| crystal | symmetry | method | result |
|---|---|---|---|
| Th2In | I4/mcm | r2SCAN | logarithmic moment ω_log of the Eliashberg spectral function at the r2SCAN level 7.7 meV; clean-limit London penetration depth (r2SCAN) 68 nm; coherence length ξ of the defect-free superconductor calculated with the r2SCAN functional 1946 nm; λep⟨(ħω)²⟩ 34 meV² |
| CePt5Si | P4/mmm | r2SCAN | logarithmic moment ω_log of the Eliashberg spectral function at the r2SCAN level 12.9 meV; λep⟨(ħω)²⟩ 59 meV² |
| ZrTaC2 | R-3m | r2SCAN | logarithmic moment ω_log of the Eliashberg spectral function at the r2SCAN level 30.1 meV; clean-limit London penetration depth (r2SCAN) 40 nm; coherence length ξ of the defect-free superconductor calculated with the r2SCAN functional 166 nm; relative width of the superconducting gap distribution on the Fermi surface (r2SCAN functional) 30 %; λ⟨ω²⟩ (r2SCAN) 1238 meV² |
| γ-TiH | P42/mmc | r2SCAN | logarithmic moment ω_log of the Eliashberg spectral function at the r2SCAN level 21.8 meV; λ⟨ω²⟩ (r2SCAN) 314 meV² |
| YPdIn | P-62m | r2SCAN | logarithmic moment ω_log of the Eliashberg spectral function at the r2SCAN level 11.3 meV; clean-limit London penetration depth (r2SCAN) 69 nm; ξ_clean 70 nm; relative width of the superconducting gap distribution on the Fermi surface (r2SCAN functional) 39 %; λ⟨ω²⟩ (r2SCAN) 133 meV² |
| Na2PdCuH6 | Fm-3m | r2SCAN | logarithmic moment ω_log of the Eliashberg spectral function at the r2SCAN level 94.8 meV; clean-limit London penetration depth (r2SCAN) 42 nm; coherence length ξ of the defect-free superconductor calculated with the r2SCAN functional 228 nm; relative width of the superconducting gap distribution on the Fermi surface (r2SCAN functional) 16 %; λ⟨ω²⟩ (r2SCAN) 6292 meV² |
| KNb2B2O2 | R-3m | r2SCAN | logarithmic moment ω_log of the Eliashberg spectral function at the r2SCAN level 30.2 meV; clean-limit London penetration depth (r2SCAN) 54 nm; coherence length ξ of the defect-free superconductor calculated with the r2SCAN functional 5329 nm; λ⟨ω²⟩ (r2SCAN) 490 meV² |
| LiPdH | I4_1md | r2SCAN | logarithmic moment ω_log of the Eliashberg spectral function at the r2SCAN level 29.1 meV; clean-limit London penetration depth (r2SCAN) 59 nm; coherence length ξ of the defect-free superconductor calculated with the r2SCAN functional 199 nm; relative width of the superconducting gap distribution on the Fermi surface (r2SCAN functional) 64 %; λ⟨ω²⟩ (r2SCAN) 2189 meV² |
| Ba2Sr2Sn3Si | Imm2 | r2SCAN | logarithmic moment ω_log of the Eliashberg spectral function at the r2SCAN level 11.0 meV; λ⟨ω²⟩ (r2SCAN) 38 meV² |
| Ti5ON4 | Immm | r2SCAN | logarithmic moment ω_log of the Eliashberg spectral function at the r2SCAN level 26.6 meV; London magnetic penetration depth of the defect-free crystal 40 nm; coherence length ξ of the defect-free superconductor calculated with the r2SCAN functional 14 nm; relative width of the superconducting gap distribution on the Fermi surface (r2SCAN functional) 34 %; λ⟨ω²⟩ (r2SCAN) 1355 meV² |
| Zr2Al3 | Fdd2 | r2SCAN | logarithmic moment ω_log of the Eliashberg spectral function at the r2SCAN level 19.4 meV; λ⟨ω²⟩ (r2SCAN) 187 meV² |
| Y3GaAlSi4 | P3m1 | r2SCAN | logarithmic moment ω_log of the Eliashberg spectral function at the r2SCAN level 16.3 meV; clean-limit London penetration depth (r2SCAN) 61 nm; coherence length ξ of the defect-free superconductor calculated with the r2SCAN functional 93 nm; relative width of the superconducting gap distribution on the Fermi surface (r2SCAN functional) 31 %; λ⟨ω²⟩ (r2SCAN) 405 meV² |
| Cu3Au-type Pt3Pb | - | r2SCAN | logarithmic moment ω_log of the Eliashberg spectral function at the r2SCAN level 6.5 meV; λep⟨(ħω)²⟩ 15 meV² |
| AlB2-type scandium diboride | - | r2SCAN | logarithmic moment ω_log of the Eliashberg spectral function at the r2SCAN level 53.5 meV; clean-limit London penetration depth (r2SCAN) 41 nm; coherence length ξ of the defect-free superconductor calculated with the r2SCAN functional 6556 nm; λ⟨ω²⟩ (r2SCAN) 1171 meV² |
| half-Heusler MgAuSn | - | r2SCAN | logarithmic moment ω_log of the Eliashberg spectral function at the r2SCAN level 12.2 meV; λ⟨ω²⟩ (r2SCAN) 83 meV² |
| RaBaPt2 | P-6m2 | r2SCAN | logarithmic moment ω_log of the Eliashberg spectral function at the r2SCAN level 7.0 meV; λ⟨ω²⟩ (r2SCAN) 7 meV² |